DFT results

formula  case  method  remark  result
atomic Cl adsorbed on a-Al₂O₃ with 7.2 OH nm⁻²  coverage of 0.90 nm⁻²  r²SCAN+rVV10  not checked against measurements; one small patch, and a learned potential made the glass; the surface is metastable, as it has a lower form; a bond of the surface opens  adsorption energy, defined as E(adsorbate/surface) − E(surface) − E(free adsorbate) -1.15 eV; adsorption energy per half Cl₂ molecule consumed, free Cl₂ as reference 0.16 eV
O₂ on Ru(0001) with preadsorbed ethylbenzene (1.3 molecules/nm²)  1.59 nm² cell, PhEt: ethylbenzene  rev-vdW-DF2  this method missed its lab check on clean surfaces; an adsorbed state may be short-lived  energy of adsorption (negative = exothermic) -2.23 eV